Simulation summary

* gas-phase reaction Pb(OEt)4 → Pb(OEt)3 + OEt: PBE0-D3(BJ) Pb-O bond distance to the departing ligand in the reactant complex 2.070 Å, summed Wiberg-Mayer bond order to the departing ligand 0.68, relaxed bond force constant k_relaxed for the bond that dissociates 241 N/m, QTAIM charge of the leaving ligand in the reactant -0.52 e, electronic dissociation energy to unrelaxed fragments 212 kJ/mol
* gas-phase reaction Pb(OH)3 → Pb(OH)2 + OH: PBE0-D3(BJ) Pb-O bond distance to the departing ligand in the reactant complex 2.096 Å, summed Wiberg-Mayer bond order to the departing ligand 0.76, relaxed bond force constant k_relaxed for the bond that dissociates 187 N/m, QTAIM charge of the leaving ligand in the reactant -0.52 e, electronic dissociation energy to unrelaxed fragments 124 kJ/mol